oxygen vacancy near the a-Al2O3/a-SiO2 interface, site in the amorphous SiO2 film, 0.5 Å off interface 1, bonds to 1 aluminum and 1 silicon
functional: hybrid DFT (HSE06)
remark: one site in one model; a metastable level; this method missed its lab check
ε(+2/+1) − E_VBM, a-Al2O3: 2.68 eV
thermodynamic transition level (+2/+1), energy below the conduction band minimum of amorphous Al2O3: 2.75 eV
ε(+2/+1) − E_VBM, a-SiO2: 3.21 eV
thermodynamic transition level (+2/+1), energy below the conduction band minimum of amorphous SiO2: 4.27 eV
ε(+1/0) − E_VBM, a-Al2O3: 1.44 eV
thermodynamic transition level (+1/0), energy below the conduction band minimum of amorphous Al2O3: 3.99 eV